A Ga atom (bonded to 4 O; 2.91 Å from the defect) at an O vacancy holding one H (charge +1; as H on metal; the missing O was bonded to 1 In and 3 Ga; nearest metals Ga at 2.0 Å, In at 2.3 Å, Ga at 2.4 Å, Ga at 2.9 Å and In at 3.6 Å) in a-In-Ga-O (cation ratio In:Ga = 1:5) was studied in r2SCAN (remark: such values missed their lab check; a learned potential made the glass), where its NQCC C_Q for Ga-71 equals 13.2 MHz and its asymmetry parameter of the nuclear quadrupole interaction equals 0.75. A Ga atom (bonded to 4 O at 1.79 to 1.85 Å) in a-Ga-Zn-O (cation ratio Ga:Zn = 1:1) (pristine structure from quench run 2) was studied in r2SCAN (remark: such values missed their lab check; a learned potential made the glass), where its NQCC C_Q for Ga-71 equals -15.8 MHz and its asymmetry parameter of the nuclear quadrupole interaction equals 0.71. Within r2SCAN, a Ga atom (bonded to 5 O; 2.39 Å from the defect) at interstitial H (charge +1; as a hydroxyl; nearest metals Ga at 2.3 Å, Ga at 2.4 Å, Zn at 2.4 Å, Ga at 2.7 Å and Ga at 2.8 Å) in amorphous Ga-Zn oxide (Ga:Zn = 5:1) (remark: such values missed their lab check; a learned potential made the glass) is found to have a NQCC C_Q for Ga-71 of -21.4 MHz and an asymmetry parameter of the nuclear quadrupole interaction of 0.50. A Ga atom (bonded to 4 O; 3.84 Å from the defect) at interstitial H (charge -1; as H on metal; nearest metals In at 1.8 Å, In at 2.0 Å, Ga at 3.0 Å, Ga at 3.0 Å and In at 3.1 Å) in amorphous form of InGaZnO$_4$ was studied in LAK on r2SCAN geometries (remark: such values missed their lab check; a learned potential made the glass; usually not the lowest form at this charge; includes a lasting rearrangement of the glass), where its NQCC C_Q for Ga-71 equals 8.4 MHz. A Ga atom (bonded to 5 O; 3.69 Å from the defect) at an O vacancy holding one H (charge +1; as H on metal; the missing O was bonded to 1 In and 2 Ga; nearest metals Ga at 1.9 Å, Ga at 2.0 Å, In at 2.3 Å, In at 3.3 Å and Ga at 3.5 Å) in a-In-Ga-O (cation ratio In:Ga = 1:2) was studied in LAK on r2SCAN geometries (remark: such values missed their lab check; a learned potential made the glass), where its NQCC C_Q for Ga-71 equals 21.2 MHz. A Ga atom (bonded to 4 O; 2.56 Å from the defect) at an O vacancy (charge +2; the missing O was bonded to 1 In, 1 Ga and 2 Zn; nearest metals Zn at 2.1 Å, In at 2.5 Å, Ga at 2.6 Å, Zn at 2.7 Å and Zn at 3.5 Å) in amorphous indium gallium zinc oxide with an atomic ratio of In:Ga:Zn = 4:2:3 was studied in HSE06 on r2SCAN geometries (remark: such values missed their lab check; a learned potential made the glass; includes a lasting rearrangement of the glass), where its NQCC C_Q for Ga-71 equals 27.3 MHz. Within HSE06 on r2SCAN geometries, a Ga atom (bonded to 4 O; to 5 O without the defect; 3.01 Å from the defect) at interstitial H (charge -1; as H on metal; nearest metals In at 1.8 Å, In at 2.1 Å, Zn at 2.2 Å, Zn at 2.8 Å and Ga at 3.0 Å) in amorphous indium gallium zinc oxide with an atomic ratio of In:Ga:Zn = 4:1:1 (remark: such values missed their lab check; a learned potential made the glass; the structure isn't a minimum in HSE06; usually not the lowest form at this charge) is found to have a NQCC C_Q for Ga-71 of 24.9 MHz. A Ga atom (with a share of the trapped electrons; neighbours O at 1.86, 1.87 and 1.94 Å; nearest metal In at 2.53 Å; 2.6 Å from the defect) at interstitial H (charge -1; as a hydroxyl; nearest metals Ga at 2.6 Å, In at 2.6 Å, In at 2.6 Å, In at 2.7 Å and In at 3.2 Å) in amorphous In-Ga oxide (In:Ga = 1:1) was studied in r2SCAN (remark: such values missed their lab check; a learned potential made the glass; it may ionize in a larger cell; metals trap two of the electrons, and in HSE06 such forms are almost never as stable as charge +1), where its NQCC C_Q for Ga-71 equals 20.4 MHz and its asymmetry parameter of the nuclear quadrupole interaction equals 0.58. Within HSE06 on r2SCAN geometries, a Ga atom (bonded to 4 O; 3.29 Å from the defect) at an O vacancy holding one H (charge -1; as H on metal; the missing O was bonded to 3 Ga; nearest metals Ga at 1.4 Å, Ga at 1.6 Å, Ga at 2.2 Å, Ga at 3.4 Å and Zn at 3.4 Å) in a-Ga-Zn-O (cation ratio Ga:Zn = 2:1) (remark: such values missed their lab check; a learned potential made the glass; metals trap two of the electrons, and in HSE06 such forms are almost never as stable as charge +1) is found to have a NQCC C_Q for Ga-71 of -12.7 MHz. A Ga atom (bonded to 5 O; 3.06 Å from the defect) at interstitial H (charge +1; as a hydroxyl; nearest metals Ga at 2.3 Å, Ga at 2.4 Å, Ga at 2.5 Å, Ga at 2.7 Å and Ga at 3.1 Å) in amorphous form of Ga$_2$O$_3$ was studied in LAK on r2SCAN geometries (remark: such values missed their lab check; a learned potential made the glass), where its NQCC C_Q for Ga-71 equals -18.7 MHz. A Ga atom (bonded to 4 O; 3.28 Å from the defect) at interstitial H (charge -1; as H on metal; nearest metals Ga at 1.8 Å, Zn at 1.9 Å, In at 2.0 Å, Ga at 3.3 Å and Zn at 3.7 Å) in amorphous In-Ga-Zn oxide (In:Ga:Zn = 2:2:1) was studied in HSE06 on r2SCAN geometries (remark: such values missed their lab check; a learned potential made the glass; usually not the lowest form at this charge), where its NQCC C_Q for Ga-71 equals -12.1 MHz. Within HSE06 on r2SCAN geometries, a Ga atom (bonded to 4 O; 3.24 Å from the defect) at an O vacancy holding one H (charge -1; as H on metal; the missing O was bonded to 1 In, 1 Ga and 1 Zn; nearest metals Zn at 1.5 Å, Ga at 1.6 Å, In at 2.4 Å, Ga at 3.1 Å and Zn at 3.3 Å) in amorphous indium gallium zinc oxide with an atomic ratio of In:Ga:Zn = 1:3:2 (remark: such values missed their lab check; a learned potential made the glass; the structure isn't a minimum in HSE06; metals trap two of the electrons, and in HSE06 such forms are almost never as stable as charge +1) is found to have a NQCC C_Q for Ga-71 of -20.7 MHz.